First-principles data

GeSi3 [Cmcm] by rSCAN → calculated largest spacing between adjacent energy levels near the Fermi level 0.693 eV, calculated HOMO-LUMO gap 0.693 eV
IrCoSi2, (001)-oriented film, thickness ≈ 9 Å, Pt substituted for the outermost Ir by DFT (PBE) → workfunction 4.8 eV